Formula; Space group; Method; Result
Y8Si3PTe4; R-3m, rhombohedral; r2SCAN+rVV10; "first-neighbor distance r(Y–P) 2.86 angstrom; first-neighbor distance r(Y–Si) 2.86 angstrom; first-neighbor distance r(Y–Te) 3.13 angstrom"
Ag4Zn2Sn; I4/mmm; DFT-r2SCAN; "electric field gradient V_zz at Ag -4.01 ×10²¹ V/m²; η of the EFG at Ag 0.74; electric field gradient V_zz at Zn -3.69 ×10²¹ V/m²; η of the EFG at Zn 0.00; Zn quadrupolar coupling magnitude 10.9 MHz; highest ν_NQR(Zn) 3.27 MHz"
K4BiNp3O12; C2/m, monoclinic; DFT-r2SCAN; "effective hole mass m_h along the reciprocal axis a* 7.5 m₀; b-axis hole mass m_h,b 9.9 m₀"
Cr3PdB3; Cmcm, orthorhombic; DFT-r2SCAN; "maximum sphere-projected spin moment 2.31 μ_B; energy by which the best altermagnetic configuration is favored over the best non-altermagnetic one -122 meV per magnetic atom"
Nb2PdSe2S4; C2/m; r2SCAN+rVV10; volume per atom 20.3 Å³ per atom
ScPd6In5; Cmmm, orthorhombic; DFT-r2SCAN; "interband contribution to ε_2 at 3 eV 9.2; interband contribution to ε_2 at 5 eV 7.6"
AuPO4; C2/c; DFT-r2SCAN; "electric field gradient V_zz at P 0.64 ×10²¹ V/m²; η of the EFG at P 0.92"
Zr3BN; Cmcm; DFT-r2SCAN; mean imaginary part of the interband dielectric function from 800 to 2500 nm 32
Rb2MgVBr6; R-3m; r2SCAN+U+rVV10; volume per atom 29.9 Å³ per atom
WBrCl3; P-1; r2SCAN+U+rVV10 shifted to the HSE06 gap; "refractive index in the long-wavelength limit 2.21; high-frequency dielectric constant 4.87; real part of the complex refractive index at 589 nm 2.45; long-wavelength refractive-index anisotropy 0.305; Δn(589 nm) 0.604; direct absorption edge (α = 1 μm⁻¹) 2.26 eV"
Gd2RuAl3; P63/mmc, hexagonal; DFT-r2SCAN; "unscreened intraband plasma energy 2.74 eV; energy of the lowest-lying plasmon 15.09 eV; α_s (opaque sample) 45 %; visible light transmission (VLT) through a 10 nm film 21 %; spectral width of the indefinite-permittivity range 0.00 eV; mean imaginary part of the interband dielectric function from 800 to 2500 nm 32"
ZnGa2Po4; P-42m, tetragonal; r2SCAN+rVV10; energy separation between the two highest valence bands 0.00 eV